Computed values

first intermediate in the aqueous cleavage of the Sn-N bond of SnF3-NHSn(OH)3 (a cluster model of the oxidised surface of a nitride of Sn) by H2O2 (keeping its O-O bond), 3 further explicit waters, etchant at 1 mol/L, a path on which the metal first binds the new group; at this point: with the bond whole and a new group other than water on the metal; ωB97M-V/SMD//B3LYP-D4; Sn–N(leaving group) Wiberg bond index: 0.50; intrinsic atomic orbital (IAO) charge on the Sn center: 2.05 e; IAO charge on the leaving N: -0.95 e